First-principles data

* Pt$_{3}$STe$_{4}$Se (space group R3): r2SCAN+D3(BJ) calculated band gap 0.00 eV
* WAl2 (space group Cmcm): DFT-HSE06 calculated band gap 0.00 eV
* MgZnK$_{2}$F$_{6}$ (space group Fm-3m): DFT-r2SCAN calculated band gap 6.56 eV
* Pb$_{4}$SSe$_{2}$Te (space group C2/m): optB88-vdW calculated band gap 0.69 eV
* Ni$_{5}$Al (space group Cmmm), ε_[001] = -1.5%, uniaxial: DFT (LDA) calculated band gap 0.00 eV
* V$_{4}$SnN$_{2}$O (space group P-6m2): DFT-HSE06 calculated band gap 0.00 eV
* PbZn$_{3}$Se$_{3}$Te (space group R3m), in the CdZn$_{3}$Se$_{3}$Te lattice: DFT-r2SCAN calculated band gap 1.07 eV
* PdNiCl$_{6}$ (space group R-3): mBEEF (remark: not the ground state) calculated band gap 0.86 eV
* tellurium disulfide (TeS$_{2}$) (space group C2): GW (G₀W₀@r2SCAN) calculated band gap 1.83 eV
* BaNi$_{2}$Ti$_{2}$O$_{7}$ (space group I4/mmm): HISS (remark: not the ground state) calculated band gap 3.02 eV
* ScMo5 (space group Cmmm): DFT-HSE06 calculated band gap 0.00 eV
* TlHgFCl$_{2}$ (space group P2$_{1}$/m): DFT (LDA) calculated band gap 2.24 eV